Crystal  Symmetry  System  Functional  Result  lab value
cubic diamond (carbon)  -  biaxially strained by -1% in the (001) plane  GFN1-xTB (tight binding)  calculated band gap 5.93 eV  unstrained C (diamond, Fd-3m): band gap = 5.3 eV (0 K)
CoNiO4  -  nanosheet, uniaxial strain εxx = +1%, x ∥ shortest lattice vector  PET-OMat-S (machine-learned potential)  energy relative to the unstrained cell 0.964 meV/atom; uniaxial stress, positive in tension 1.349 N/m  -
GeSSe  P3m1  -  DFT-LDA  lowest optical phonon at the zone centre (negative if imaginary) 139.5 cm⁻¹  -
YNiB4  I4/mmm  -  DFT (PBE)  largest spin moment on one atom 0.000 μB  -